DFT results

formula; symmetry; system; functional; result
Mg3PBr3; Pm-3m, cubic; -; DSH; calculated Eg (direct) 3.026 eV
Ba2Mn2FeCoP4; C222, orthorhombic; at a pressure of 6 GPa; r2SCAN; "d_max from Co to its first coordination shell 2.187 angstrom; ΔV/V -5.597 %"
Ge3Si11; I-4m2; on the lattice of Sn3Si11; evGW0@PBEsol; calculated Eg (direct) 1.099 eV
Ga3NAs2; Imm2, orthorhombic; -; rSCAN; calculated E_gap 0.00 eV